Compound; System; Method; Remark; Result
the reaction SiH2* → SiH* + H* on Ru(10-15); -; optB88-vdW//rev-vdW-DF2; the same calculation in rev-vdW-DF2 missed its lab check; activation energy from the adsorbed reactant 0.01 eV
the reaction CCCC* → CCC* + C* on Mo(321); -; r2SCAN+rVV10//rev-vdW-DF2; "the same calculation in rev-vdW-DF2 missed its lab check; the saddle has no imaginary mode on a rigid slab"; activation energy from the adsorbed reactant 1.06 eV
reaction Rh(EtCp)(chd)* → Rh(chd)* + (EtCp)* on Rh(111); chd: 1,3-cyclohexadiene; RPBE//rev-vdW-DF2; "the path may rise further; only an estimate, as no saddle converged; the reactant is unbound in this method, so this means little"; activation energy from the adsorbed reactant 0.64 eV
loss of one F atom from adsorbed SiFI3 to the surface, forming SiI3* and F*, on Si-terminated CoSi2(111); -; optB88-vdW//rev-vdW-DF2; "the same calculation in rev-vdW-DF2 missed its lab check; a lower path, on which other bonds change too, may exist; only an estimate, as no saddle converged; further bonds break past the saddle"; "activation energy from the adsorbed reactant 1.30 eV; apparent activation energy relative to the gas-phase reactant 0.50 eV"
reaction Ir(cod)(Cp)* → Ir(Cp)* + cod* on Ir(111); cod: 1,5-cyclooctadiene; optB88-vdW//rev-vdW-DF2; "the same calculation in rev-vdW-DF2 missed its lab check; DFT didn't follow the whole path"; "activation energy from the adsorbed reactant 1.75 eV; apparent activation energy relative to the gas-phase reactant 0.46 eV"